DFT results

the reaction Ru(CH2CHCHCH2)(PhEt)* → Ru(CH2CHCHCH)(PhEt)* + H* on Ru(0001) precovered with 5.0 O per nm², 1.59 nm² cell, PhEt: ethylbenzene
functional: harmonic transition-state theory on r2SCAN+rVV10//rev-vdW-DF2
remark: the same calculation in rev-vdW-DF2 missed its lab check on clean surfaces' barriers; may be too fast, as any rise to the separated fragments isn't counted
log10 of the reactive uptake coefficient at 300 °C, excluding site blocking by the layer: 0.0

splitting of surface-bound N2H4 into 2 surface-bound NH2 fragments on the (211) face of rhodium already carrying 9.4 NH per square nanometer, 1.07 nm² of surface per periodic cell
functional: harmonic transition-state theory on r2SCAN+rVV10//rev-vdW-DF2
remark: the same calculation in rev-vdW-DF2 missed its lab check on clean surfaces' barriers; the barrier may be too high, as the path starts above the reactants' lowest state; the layer rearranges into a higher form than its reference, and a lower one may exist; any barrier to entering the layer is left out; the slab's lower magnetic state isn't used
log10 of the reactive uptake coefficient at 300 °C, excluding site blocking by the layer: -4.0